First-principles data

* aqueous reaction CH3COOH + Ga(OH)2(OGa(OH)2(H2O))(H2O) → Ga(OH)2(OC(O)(CH3))(H2O) + Ga(OH)3(H2O), undissociated molecules at 1 mol/L in pure water, no explicit solvent: r²SCAN-D4/SMD//B3LYP-D4 (remark: checked against only a few measurements) reaction Gibbs energy ΔrG at 25 °C 25.2 kJ/mol
* the aqueous reaction H2O2 + SiH(SiH3)2(OSiH3) → H2O + SiH(SiH3)(OSiH3)2, undissociated molecules at 1 mol/L in pure water, no explicit solvent: ωB97M-V/C-PCM//B3LYP-D4 (remark: checked against only a few measurements) reaction Gibbs energy ΔrG at 25 °C -530.3 kJ/mol